Computed values

Compound & Space group & Case & Method & Result \\
\hline
trigonal tantalum molybdenum nitride (TaMoN2) & P-3m1, No. 164 & - & DFT (r2SCAN) & enthalpy of formation -0.79 eV atom⁻¹ \\
BP & - & (110) thin film, about 10 Å thick & DFT (r2SCAN) & electron affinity (EA) 5.03 eV \\